Simulation summary

Calculations on a surface Ir atom (bonded to 9 Ir, and to Cl of the adsorbate; level with the adsorbate-free surface's top heavy atom; one of 5 alike) beside the adsorbed product of the step MoCl5 → MoCl4* + Cl* on pristine Ir(111) (surface coverage 0.98 nm⁻²) with RPBE ΔSCF on r2SCAN+rVV10 geometries (remark: its lab check passed, but had no case like this; the product may have lower forms) yield a BE(Ir 4f7/2) relative to the Fermi edge with single-line experimental calibration of 60.47 eV and an Ir 4f7/2 binding energy shift relative to the substrate peak of -0.34 eV.
With RPBE//rev-vdW-DF2, we obtain for RhCl(PF3)2* + Al* → Rh(PF3)2* + AlCl* on Rh(211) (5.6 Al/nm² precoverage) (supercell area of 1.78 nm²) (remark: an adsorbed state may be short-lived; it may split as it lands) a transition-state energy relative to the separately adsorbed reactants of 0.04 eV.
With PBEsol on rescaled r2SCAN geometries, we obtain for Ar trapped at a vacancy of Ti in TiAl in P4/mmm (Ar in V_Ti (4 Ti, 8 Al nearby), solution energy with vacancy formation, μ_Ar = Ar gas, μ_Ti = elemental Ti) (remark: not checked against measurements; run without spin, though r2SCAN would give the crystal moments) an E_sol (no ZPE) of 5.81 eV and a ΔE_sol (with r2SCAN ZPE correction) of 5.83 eV.
With ωB97X-D3(BJ), we obtain for the gas-phase proton-transfer reaction TiCl4 + CH3CH2OH → Ti(CH3CH2O)Cl3 + HCl a length of the newly formed Ti–O bond in the first product of 1.71 Å, a MBO(Ti–O) for the new bond in the first product of 1.18, a charge on Ti in the first product from Hirshfeld population analysis of 0.48 e, a length of the newly formed H–Cl bond in the second product of 1.28 Å and a Mayer bond order between the newly bonded H and Cl atoms in the second product of 0.99.
Calculations on a single La impurity atom in low-density glassy SiO2 (charge state q = 0, lowest-energy site per supercell, averaged over supercells) with HSE06 on r2SCAN geometries (remark: not checked against measurements; the glass is a bond-switching model) yield an E_sol vs. isolated La atom of -3.27 eV.
With r2SCAN+rVV10, we obtain for the ligand transfer F* + CH3COCl → Cl* + CH3COF, which hands Cl to a top Ga atom (originally bonded to 3 F and 2 O) on F-terminated β-Ga2O3(010) (11.6 F/nm²) (1.37 nm² supercell) (remark: not checked against measurements; the ligand ends on another atom; the surface is metastable, as it has a lower form) an overall reaction energy, separated reactants to separated products of -0.49 eV.
Calculations on an O-site vacancy next to an O-site vacancy in α-quartz SiO2 in P3_221 (overall spin moment 1 μB when the defect charge is +1, 0 μB when it is 0, metastable arrangement when it is 0) with r2SCAN (remark: one charge is never the lowest (negative U); such energies were too low in their lab check) yield a vertical emission energy for radiative capture of an electron by the defect in charge state +1 of 0.98 eV, an E_opt (vertical), electron photoionization to the conduction band from charge 0 of 3.51 eV, a vertical optical emission energy, defect to valence band, charge 0 before capture of 3.10 eV and a vertical optical ionization energy, hole to the valence band, initial charge state +1 of 5.63 eV.
Calculations on a Na interstitial defect in B4 ZnO (defect charge +1, concentration 1e20 cm⁻³, carrier-phonon scattering not included) with HSE06 (partly with r2SCAN force constants) + T-matrix and Boltzmann transport (remark: the same calculation in r2SCAN missed its lab check on dopants that give free carriers; the defect's scattering is probably a little low) yield a κL (⊥ c, 300 K) of 38.8 W/m-K and a c-axis lattice thermal conductivity κL at 300 K of 40.0 W/m-K.
Calculations on an H atom (neighbours Zn at 1.61 Å (which has 3 O), Ga at 1.75 Å (4 O); nearest O at 2.35 and 2.41 Å) at interstitial H (charge -1; as H on metal; nearest metals Zn at 1.6 Å, Ga at 1.7 Å, Ga at 3.0 Å, Ga at 3.1 Å and Ga at 3.6 Å) in amorphous gallium-zinc oxide (5:1 Ga:Zn) with r2SCAN (remark: such values missed their lab check, which had only other elements; a learned potential made the glass; usually not the lowest form at this charge) yield a nuclear quadrupole coupling constant C_Q of ²H of 0.065 MHz and an asymmetry parameter η of the electric field gradient tensor of 0.43.
Calculations on the reaction Sr(CO)* + CO(g) → Sr(CO)2* at a top Sr atom (originally bonded to 7 F) on SrF2 (111) surface (1.29 nm² supercell) with HSE06-D3(BJ)//r2SCAN+rVV10 (remark: not checked against measurements; a state may be metastable) yield a reaction energy of the ligand's uptake of 1.66 eV.
Calculations on Ru on Si's site in 4H-SiC in P63mc (4H polytype, charge -1, spin 1/2, on the hexagonal site of Si, about Cs symmetry, nucleus: C with 3 Si at 1.85 to 1.87 Å and 1 Ru at 2.00 Å, 2.0 Å from the atom with the most spin, mean of 2 alike) with r2SCAN on HSE06 geometries (remark: in a test radical the isotropic part was over 25% off the all-electron value) yield a ¹³C isotropic hyperfine parameter a_iso of -6.16 MHz and a ¹³C anisotropic hyperfine parameter b (A∥ = a + 2b) of 3.30 MHz.
Calculations on a surface Ti atom (bonded to 5 O, and to N of the adsorbate; 0.7 Å below the adsorbate-free surface's top heavy atom; one of 2 alike) beside intact adsorbed SiH(NMe2)3 on TiO2(101) (anatase, clean surface) (surface coverage 0.86 nm⁻²) with PBEsol ΔSCF on r2SCAN+rVV10 geometries (remark: its lab check passed, but had no case like this; its calibration, in a metal, may not carry over; at best metastable, as a reacted form is lower; less sure, as electrons probably drifted into a level that the hole pulls down; less sure for a transition metal in a compound) yield a binding energy Eb of the titanium 2p3/2 level with respect to the vacuum level of the surface without adsorbates (calibrated to one measured line) of 462.88 eV.
With r2SCAN+rVV10, we obtain for wurtzite-structure Al0.67Sc0.33N with 16.7% of its cation sites occupied by Y ((0001)-oriented film at +1% epitaxial strain, biaxial, one Al24Sc16Y8N48 special quasirandom structure, uniform switching through the hexagonal layered (h-BN-type) phase) (remark: this method missed its lab check; real films switch at far lower fields) a forward-switching intrinsic Ec, from the steepest gradient of the energy–polarization path of 14.8 MV/cm and an intrinsic coercive field for backward switching, from the steepest slope of the energy path of 15.2 MV/cm.
Calculations on MoF5(ads) → MoF4(ads) + F(ads) on Mo3Si(110) (Si termination, Cl precoverage 7.4 nm⁻²) (supercell area of 1.35 nm²) with rev-vdW-DF2 (remark: the saddle has no imaginary mode on a rigid slab; the layer rearranges into a higher form than its reference, and a lower one may exist) yield a length of the breaking Mo-F bond in the transition state of 3.08 Å, a net charge on the adsorbate at the saddle point (Bader partitioning) of -2.35 e and a ΔZPE‡ (forward) of -0.03 eV.
With RPBE on rescaled r2SCAN geometries, we obtain for Al3Zr in I4/mmm (D0₂₃ structure) (remark: not checked against measurements) a bulk Sharvin conductance per unit area in the [100] direction at 300 K of 0.428 ×10¹⁵ S/m².
With r2SCAN on HSE06 geometries, we obtain for W on Hf's site next to interstitial O in HfZrO4 in Pc (polar orthorhombic phase, Hf and Zr in alternate (001) planes, charge -2, spin 1, about C1 symmetry, nucleus: Hf with 7 O at 2.04 to 2.25 Å, 3.59 Å from the atom with the most spin) (remark: hardly checked against measurements for such a metal; the isotropic part lacks core polarization) an isotropic hyperfine coupling constant of ¹⁷⁷Hf of 6.64 MHz and a ¹⁷⁷Hf anisotropic hyperfine parameter b (A∥ = a + 2b) of 0.37 MHz.